First-principles data

According to r²SCAN-D4/SMD//B3LYP-D4, aqueous-phase Si–Sb bond cleavage of SiH2(OH)–SbH2 by the NH2O⁻ anion (cluster model of Si doped with Sb) (plus 3 explicit H2O, etchant conc. 1 M, proceeding associatively) (remark: this method missed its lab check) has a product-complex free energy at 25 °C, referenced to the free reactants of -75.8 kJ mol⁻¹. At the ωB97X-D3(BJ) level, an intermediate complex in the gas-phase insertion reaction of TiBr4 with GeH2 forming Ti(GeH2Br)Br3 (singlet state, off-pathway, with both old and new bonds present) shows an entropy difference ΔS vs. free reactants (298 K, 1 bar) of -153.7 J/(mol K), a d(Ti–H) of the additional bond between the reactants of 1.95 Å, a Ti-H MBO (additional reactant–reactant bond) of 0.33 and a Hirshfeld charge of the first reactant fragment of -0.12 e. According to ωB97M-V//r²SCAN+rVV10, O2 adsorbed on a bare amorphous HfO2 slab (associative (non-dissociative) adsorption at 0.84 nm⁻²) (remark: not checked against measurements; one small patch, and a learned potential made the glass) has an adsorption energy (negative if bound) of -0.33 eV. At the r²SCAN level, an In atom (with a share of the trapped electrons; neighbours O at 2.14, 2.16, 2.21 and 2.26 Å; nearest metal In at 3.22 Å; 2.03 Å from the defect) at an O vacancy with one H 4.4 Å away (charge -1; as H on metal; the missing O was bonded to 2 In and 2 Zn; the metals nearest to the vacant site are In at 1.8 Å, In at 2.0 Å, Zn at 2.2 Å, Zn at 3.2 Å and In at 3.5 Å) in In-Zn-O in the amorphous phase (In:Zn at. ratio 2:1) (remark: such values missed their lab check, which had only other elements; a learned potential made the glass; the structure isn't a minimum in HSE06; it may ionize in a larger cell; metals trap two of the electrons, and in HSE06 such forms are almost never as stable as charge +1) shows a C_Q(¹¹⁵In) of 199 MHz and an asymmetry ηQ of the quadrupole coupling tensor of 0.81.